Simulation summary

compound  symmetry  case  theory  remark  result  lab value
SnTi3O8  P3m1, #156  -  MS2  doubtful: it includes the strain energy of another functional's geometry  energy of formation -2.64 eV/atom  -
CoNiGeSi(001) surface  P2_1/m, #11  5.9 Å film  PET-OMat-S (machine-learned potential)  -  surface energy 1.39 J/m2  -
Sr2AlInSn2  P63mc  -  PET-MAD-S 1.6 (machine-learned potential)  -  volume 30.3 Å³/atom  -
NbMoSe4  Cm, #8  neutral Nb-on-Mo antisite, 36-atom cell, from the pure elements  DFT-PBE  doubtful: it includes the strain energy of another functional's geometry  defect formation energy -0.57 eV  -
ordered Hf0.25Zr0.75O2  I-42m, #121  neutral H interstitial, 24-atom cell, from the pure elements  DFT-PBEsol  -  defect formation energy 2.63 eV  -
Ti3W3C5  Cm, #8  Hf substitutional on Ti (site 1 of 2), 1 in 9  DFT-PBEsol  -  density of states within about 0.4 eV of the Fermi level 0.355 states/eV per atom  -
Mg3Zn2O5  C2/m  Li substituting for Zn, 1 in 6  WC  -  calculated widest gap near the Fermi level 3.144 eV; calculated gap between filled and empty levels 0.000 eV  -
HfSnSi2O8  Cmm2, #35  N substitutional on O (site 4 of 4), 1 in 16  MACE-MPA-0+D3(BJ) (machine-learned potential)  -  substitution energy 4.82 eV  -
In2Ga3As4Sb  Cm  -  DFT-PBEsol  without LO-TO splitting  top optical phonon 257 cm-1  -
cubic zirconium(III) nitride(001) surface  -  11.5 Å film  DFT-PBE  -  mean distance to the nearest neighbour 2.256 Å; distance between the film's outermost nuclei 9.337 Å; shortest distance between two atoms 2.191 Å  -
CoNiAl2  P4/mmm  -  DFT-PBE  -  density of states within about 0.2 eV of the Fermi level 0.463 states/eV per atom; mean Fermi velocity 4.876 10⁵ m/s; spin polarisation near the Fermi level 19.14 %; largest spin moment on one atom 0.519 μB  -
Ti3MoN2  Imm2  (010) surface, 6.2 Å film  PET-OMat-S (machine-learned potential)  -  surface energy 1.79 J/m2  -
GaAl2As3  Imm2, #44  -  HSE06@PBE  -  calculated band gap 1.94 eV  -
Ga3Al2AsSb4(100) surface  Imm2, #44  4.3 Å film  DFT-PBEsol  -  electron affinity 4.16 eV  -
2H-carborundum(10-10) surface  P6_3mc, #186  10.7 Å film, hydrogen-capped  DFT-PBEsol  -  electron affinity 2.35 eV  -
W2Mo2SeTe7  Pm, #6  -  rev-vdW-DF2  -  lattice constant a 6.067 Å; lattice constant b 3.505 Å; lattice constant c 14.02 Å; density 8.535 g/cm³; mean distance to the nearest neighbour 2.686 Å; β of the conventional cell 90.03 °  -
Li12Cl9I2Br  C2/m, #12  -  PBE+D3(BJ)  -  energy of formation -1.84 eV/atom  -
Co  Fm-3m  (001) surface, 3.5 Å film  RPBE  -  density of states within about 0.2 eV of the Fermi level 1.220 states/eV per atom; spin polarisation near the Fermi level -73.69 %; largest spin moment on one atom 1.798 μB  -
reidite (zirconium(IV) silicate)  I4_1/a, #88  Lu substitutional on Zr, 1 in 4  DFT-PBE  -  lattice constant a 4.798 Å; lattice constant c 10.73 Å; mean distance from the doped site to its 8 nearest neighbours 2.306 Å; change in volume per atom 2.207 %  -
ordered Si0.5Ge0.5O2  C222_1, #20  -  DFT-PBEsol  -  mean distance from Ge to its 4 nearest neighbours 1.744 Å  -
In4TeSeS2  Cm  sheet, 1 layer  r²SCAN+rVV10  doubtful  electron affinity 4.34 eV  -
In2GaAlP4  Cm  (010) surface, 6.0 Å film  DFT-PBEsol  -  calculated band gap 0.50 eV  bulk Al0.25Ga0.25In0.5P (alloy, F-43m): band gap = 2.25 eV (disordered alloy, at direct-indirect crossover composition)
Mg3Cd2ZnSe6  Cm, #8  P substitutional on Se (site 5 of 6), 5.56% P  LDA+U  doubtful: the moment doesn't fit the electron count, so bands are partly filled on this k-mesh  calculated widest gap near the Fermi level 1.193 eV; calculated gap between filled and empty levels 0.000 eV  -
L10 MnGa(101) surface  P4/mmm, #123  10.9 Å film  SevenNet-0 (machine-learned potential)  -  surface energy 1.25 J/m2  -